DFT results

crystal & system & method & remark & quadrupole coupling C_Q of ¹¹⁵In [MHz] & field-gradient asymmetry η \\
\hline
non-crystalline In-Ga oxide of metal composition In:Ga = 2:1 & In atom (bonded to 6 O at 2.13 to 2.29 Å), sample 6, generated by quenching, no defect introduced & DFT (r2SCAN) & such values missed their lab check, which had only other elements; a learned potential made the glass & -94 & 0.76 \\
non-crystalline In-Zn oxide of metal composition In:Zn = 5:1 & In atom (neighbours O at 2.14, 2.15, 2.19, 2.20, 2.25 and 2.32 Å; nearest metal In at 3.27 Å; 2.37 Å from the defect) at interstitial H (charge +1; as a hydroxyl; nearest metals Zn at 2.3 Å, In at 2.4 Å, In at 2.4 Å, In at 2.6 Å and In at 3.7 Å) & LAK on r2SCAN geometries & such values missed their lab check, which had only other elements; a learned potential made the glass & 122 & 0.56 \\